First-principles data

| crystal | space group | functional | specific surface energy [J/m2] |
|---|---|---|---|
| (20-1) Ca7Cu16CrS16 surface | C2/m | r2SCAN | 0.37 |